First-principles data

DD-PBE0 on HSE06 geometries run on beta-silicon nitride, substitutional Ir on the Si site (Ir_Si), defect charge -1, total spin 1, approximate point group Cs (remark: the ground state is unsure) finished: integrated spin density summed over all Ir sites = 1.21 electrons, integrated spin density summed over all N sites = 0.65 electrons, integrated spin density summed over all Si sites = 0.13 electrons